Task: estimate the DFT-PBEsol result for AsB4PSb2 [P-42m, No. 111].
Answer: mixing energy relative to B2AsSb and B2PSb in the P-4m2 structure 1.353 meV per atom